Calculated properties

## interstitial N at the (112)[1-10] symmetric tilt grain boundary in C11b MoSi2, 1.22 solutes per nm² of boundary
RPBE results
remark: not checked against measurements
segregation energy from the same sort of site in bulk MoSi2 (negative if bound) (most stable site): -1.23 eV